Calculations on a Ga atom (bonded to 4 O; 3.31 Å from the defect) at an O vacancy (charge +2; the missing O was bonded to 1 In, 1 Ga and 1 Zn; nearest metals Ga at 2.3 Å, In at 2.5 Å, Zn at 2.7 Å, Ga at 2.7 Å and Ga at 3.2 Å) in amorphous InGaZnO4 with HSE06 on r²SCAN geometries (remark: such values missed their lab check; a learned potential made the glass) yield a ⁷¹Ga NMR quadrupolar coupling parameter C_Q of 26.3 MHz.
Calculations on the reaction Si* + F* + Hacnac(g) → Si(acnac)* + HF(g) (acnac = 4-iminopent-2-en-2-olate) at a top Si atom (originally bonded to 3 O and 1 F) on α-cristobalite SiO2(101) at a surface fluorine density of 4.9 nm⁻² (cell area 1.63 nm²) with r²SCAN+rVV10 (remark: not checked against measurements) yield a ΔE_uptake of the ligand of 0.29 eV.